First-principles data

YNiO3 (Pnma), Cr substituting for Y, 1 in 8 / GGA-PBEsol / electronic density of states near the Fermi level (within about 0.4 eV): 0.341 states/eV per atom / DOS spin polarization near E_F: 4.68 % / net spin magnetic moment per cell: 9.188 μ_B / largest single-site spin moment (m_max): 2.232 μ_B
Ta2Sr4PN5 (P1), near pair / GGA-PBEsol / energy change ΔE on forming the pair from isolated defects: -0.570 eV
Pt3Ru, (110) film, roughly 10 Å in thickness, a {100} face of the cubic parent, outermost platinum substituted with gold / HSE06 hybrid DFT / magnetic moment per atom: 0.54 μ_B/atom
Cu4NiPt4 (I4/mmm) / GGA-PBEsol / electronic density of states near the Fermi level (within about 0.2 eV): 0.846 states/eV per atom / VRH shear modulus G: 65.95 GPa / E_Hill: 180.2 GPa / C11: 328.6 GPa / C12: 155.4 GPa / C13: 199.5 GPa
BaY2O4 (Cmcm), Ac substituting for Ba, 1 in 4 / GGA-PBEsol / energy of substitution: -0.16 eV
Hg2CdMgSe4 (I-42m), Ag_{Cd} center, substituted fraction x = 1/4 / GGA-PBEsol / energy of substitution: 1.65 eV
GaCuSrSi2 (I-4m2), (100) surface plane, 8.5 Å thin film / HSEsol / electronic density of states near the Fermi level (within about 0.2 eV): 0.351 states/eV per atom
Sr2Zn2P3 (P-1), Sn substituting for P (4-fold site), 1 in 12 / r2SCAN+rVV10 (remark: doubtful: it includes the strain energy of another functional's geometry) / energy of substitution: 2.15 eV
CoPd4Ni3 (P3m1), (11-20) surface, 3.9 Å film / EAM (force field) / γ_surf: 1.85 J/m^2
Al3Ga2PtSc3 (P-62m), (10-10) surface plane, 17.3 Å thin film / r2SCAN meta-GGA / average nearest-neighbor distance ⟨d_NN⟩: 2.662 angstrom / height difference between the highest and lowest nuclei in the film: 16.17 angstrom / shortest interatomic distance: 2.566 angstrom
NiSr2Ge (R3m) / DFT-LDA / electronic density of states near the Fermi level (within about 0.2 eV): 0.871 states/eV per atom / ⟨v_F⟩: 2.426 10⁵ m/s
BiLi9Sb2 (Immm), (001) surface plane, 6.9 Å thin film / WC / EA: 3.38 eV
AuInBi (P63mc), (10-10) surface, 7.8 Å film / DFT-LDA (remark: doubtful: it includes the strain energy of another functional's geometry) / γ_surf: 0.59 J/m^2
Sn2AuPdLa (P4/nmm), (100) surface plane, 9.2 Å thin film / GGA-PBEsol / electronic density of states near the Fermi level (within about 0.2 eV): 0.589 states/eV per atom
WZn2MnO6 (R3), F_{i}[0] center, periodic cell with 40 atoms / WC (remark: not the ground state) / theoretical highest occupied to lowest unoccupied eigenvalue gap: 0.212 eV
BaCaS2 (P63/mmc), Y substituting for Ca, 1 in 8 / HSE06 hybrid DFT (remark: doubtful: the k-mesh, or the interpolation on it, may be too coarse) / theoretical largest energy gap near the Fermi level: 2.810 eV